aluminum atom replacing tin in a free-standing 1T-SnS2 monolayer by r2SCAN+rVV10 (remark: not checked against measurements) -> formation energy when neutral (from fcc Al and α-Sn) -0.17 eV
surface-bound AlCl on the (111) facet of nickel, periodic surface cell of 0.85 square nanometres by RPBE//rev-vdW-DF2 (remark: not checked against measurements; lies above a mixture of thinner and denser layers in rev-vdW-DF2) -> mean adsorption energy per adsorbate (negative if bound) (2.4 per nm²) -2.50 eV
HCOOH adsorbate on a bare β-Ga2O3(010) slab, molecular adsorbate, areal density 0.73 nm⁻² by r2SCAN+rVV10 (remark: the surface is metastable, as it has a lower form; at best metastable, as a reacted form is lower in r2SCAN+rVV10; a bond of the surface opens) -> adsorption energy (negative if bound) -2.19 eV
gas-phase silylation Ni(acac)2 + Si2H6 → Ni(SiH3)(acac) + SiH3OC(CH3)(CHC(CH3)(O)), acac: acetylacetonate by ωB97X-D3(BJ) (remark: a ground state's spin is unsure) -> Ni-O distance (reacting bond in the first reactant) 1.93 Å, Ni-O Mayer bond order (reacting bond in the first reactant) 1.03, Hirshfeld charge on the Ni in the first reactant 0.42 e
diamond cubic Si (space group Fd-3m), As on Si's site next to interstitial C, charge -1, atom: As with 1 C at 1.88 Å and 3 Si at 2.33 to 2.74 Å, part of the defect by HSE06 ΔSCF on r2SCAN geometries (remark: such values missed their lab check; one k-point can split like atoms by about 0.3 eV) -> core-level As 3d binding-energy shift (relative to As on Si's site at charge +1) -1.87 eV
ZnO(0001) (wurtzite, hydroxylated, 5.6 bridging OH/nm²), surface Zn atom (bonded to 4 O; 1.3 Å below the adsorbate-free surface's top heavy atom; one of 2 alike) beside reacted EtOH (split into C2H5O (on Zn) and H (on O)), adsorbed at an areal density of 0.92/nm² by r2SCAN ΔSCF on r2SCAN+rVV10 geometries (remark: the slab has an unscreened polarization field; the slab's own field lowers the top's lines by roughly 0.2 eV against the substrate's; other products may be lower) -> core-level Zn 2p3/2 binding-energy shift (relative to the substrate's own line) 0.63 eV, initial-state part of the Zn 2p3/2 shift (relative to the substrate's own line) 0.43 eV
amorphous oxide with a metal composition of In:Ga:Zn = 2:1:1, In atom (bonded to 6 O; 3.75 Å from the defect) at an O vacancy (charge 0; the missing O was bonded to 3 In; nearest metals In at 1.7 Å, In at 1.9 Å, In at 2.3 Å, In at 3.1 Å and Ga at 3.3 Å) by HSE06 on r2SCAN geometries (remark: such values missed their lab check, which had only other elements; a learned potential made the glass; the sign means little, as η is near 1) -> quadrupole coupling C_Q of ¹¹⁵In 119 MHz
monoclinic HfO2 (space group P21/c, no. 14), Li at an interstitial site by r2SCAN with HSE06 band edges (remark: a lower state may be missing; a further charge may be stable) -> highest stable charge 1 e, lowest stable charge 0.00 e
bare ruthenium(0001), MoCl5 adsorbed on a full inhibitor layer of ethanol (bound by EtOH → C2H5O* + ½ H2; 5.7 per nm²), 1.57 nm² periodic slab model by optB88-vdW//r2SCAN+rVV10 (remark: not checked against measurements; it binds more strongly between the inhibitors; the adsorbed precursor is ionized, so this holds only at about one per cell) -> molecular adsorption energy (negative if bound) -1.66 eV
bare Mo(110), reaction MoOCl4 → MoOCl3* + Cl* at a full inhibitor layer of butanal (bound by butanal → C4H7O* + ½ H2; 5.9 per nm²), 1.54 nm² cell by r2SCAN+rVV10 (remark: not checked against measurements; an unconfirmed saddle; the adsorbed precursor is ionized, so this holds only at about one per cell; the inhibitors move aside, over an unknown barrier) -> activation barrier (from the adsorbed state) 1.94 eV
wurtzite GaN, Fe–H complex (Fe_Ga–H_i), charge +1, C3v symmetry, local vibrational mode: the 2nd highest of 3, a bend or wag of H across its bond to N, 2-fold degenerate by HSE06 at r2SCAN's lattice -> harmonic wavenumber 800 cm-1
the gas-phase reaction SnH2Cl2 → SnH2Cl + Cl by ωB97M-V//PBE0-D3(BJ) -> bond dissociation enthalpy at 298 K 381.6 kJ/mol, Gibbs energy of reaction at 298 K and 1 bar 341 kJ/mol, Gibbs energy of reaction at 500 K and 1 bar 312 kJ/mol, Gibbs energy of reaction at 700 K and 1 bar 284 kJ/mol
Ni2Si (space group Pnma, no. 62), Ni self-interstitial by DFT-PBEsol (remark: the same calculation in r2SCAN missed its lab check on diffusion in compounds) -> migration barrier (along a) 0.33 eV, activation energy of diffusion, formation plus migration (along a, stoichiometric crystal at 300 °C) 3.65 eV, migration barrier (along b) 0.33 eV, activation energy of diffusion, formation plus migration (along b, stoichiometric crystal at 300 °C) 3.65 eV, migration barrier (along c) 0.38 eV, activation energy of diffusion, formation plus migration (along c, stoichiometric crystal at 300 °C) 3.70 eV
α-quartz SiO2(0001) surface with a geminal silanol density of 9.7 nm⁻², ordered monolayer of the silanetriol C4H12O3Si (O-H* + R-Si(OH)3 → O-Si(OH)2R* + H2O, R = butyl) by r2SCAN+rVV10 on rev-vdW-DF2 geometries (remark: this kind of calculation missed its lab check; the silanes aren't cross-linked; at one density or more, includes a rearrangement of the surface) -> packing density with the lowest energy per molecule (out of 3.25 and 4.87) 4.87 molecules/nm²
surface reaction CC(O)CHC(C)O_ads → CHC(C)O_ads + CCO_ads over Rh(211) by rev-vdW-DF2 -> C-C distance in the transition state (breaking bond) 1.95 Å, magnitude of the transition state's imaginary frequency (rigid slab) 299 cm-1, net Bader charge on the adsorbate in the transition state -1.03 e, zero-point correction to the forward barrier -0.09 eV
electron-induced dipolar dissociation of gaseous GeBr3I into I⁻ and GeBr3⁺ by PBE0-D3(BJ)//ωB97X-D3(BJ) (remark: not checked against measurements) -> thermochemical threshold energy at 0 K 7.57 eV